DFT results

TASK run on extra C atom at an interstitial site near the amorphous Al2O3/amorphous InGaZn4O7 interface, d = 1.8 Å into a-InGaZn4O7 (interface 1), coordination 3 O for charge +4 and 1 O + 2 Zn for charge 0 (remark: one site in one model; a metastable level in HSE06; the glass itself may hold the carrier; not converged with the cell's size; its depth differs with its charge; the same calculation in HSE06 missed its lab check) finished: E_t − E_v (+3/+2), a-InGaZn4O7 = 0.27 eV
HISS run on extra O atom at an interstitial site near the amorphous HfO2/amorphous InGaZn4O7 interface, in amorphous InGaZn4O7, 5.1 Å from interface 2, coordinated by 2 Ga and 2 Zn in charge state 0 and by 2 Ga and 2 Zn in charge state -2 (remark: one site in one model; a metastable level in HSE06; the glass itself may hold the carrier; the defect moves or rebonds away from this site; the same calculation in HSE06 missed its lab check) finished: E_t − E_v (0/-1), a-InGaZn4O7 = 2.67 eV